| Crystal | Space group | System | Method | Result |
|---|---|---|---|---|
| MoIr₇ | P-6m2 | - | AM05 | near-Fermi-level density of states (DOS, window half-width ≈ 0.2 eV) 0.964 states/eV per atom |
| La₂TiZnAs₂O₂ | P-4m2 | uniaxially strained by -1.5% along [100] | PBEsol | near-Fermi-level density of states (DOS, window half-width ≈ 0.2 eV) 0.530 states/eV per atom; strain energy per atom 1.687 meV per atom; σ (uniaxial, tension positive) -1.985 GPa |
| Zr₂NiGeSi | C2/m | +1.2% biaxial strain parallel to (001) | HSE06 | near-Fermi-level density of states (DOS, window half-width ≈ 0.2 eV) 0.404 states/eV per atom; strain energy per atom 3.977 meV per atom; mean in-plane stress (negative in compression) 3.239 GPa |
| Cr₃Co | Pm-3n | uniaxially strained by -0.8% along [001] | HSE06 | near-Fermi-level density of states (DOS, window half-width ≈ 0.2 eV) 0.407 states/eV per atom; spin polarisation near the Fermi level 43.25 %; highest spin moment of any atom 1.912 μ_B |
| B₅PN₂Sb₂ | I-4m2 | - | PBEsol | near-Fermi-level density of states (DOS, window half-width ≈ 0.2 eV) 0.039 states/eV per atom |
| Ba₂RuPbS₆ | P4/mmm | under an applied pressure of 4 GPa | mBEEF | near-Fermi-level density of states (DOS, window half-width ≈ 0.2 eV) 0.352 states/eV per atom; highest spin moment of any atom 1.972 μ_B |
| GdNiAl4Ge2 | R-3m | - | r2SCAN | near-Fermi-level density of states (DOS, window half-width ≈ 0.2 eV) 0.181 states/eV per atom; spin polarisation near the Fermi level 7.37 %; highest spin moment of any atom 6.806 μ_B |
| Mn6BSi2 | P-62m | spins ferromagnetic | PBEsol | near-Fermi-level density of states (DOS, window half-width ≈ 0.2 eV) 0.795 states/eV per atom; spin polarisation near the Fermi level 53.91 %; highest spin moment of any atom 2.011 μ_B |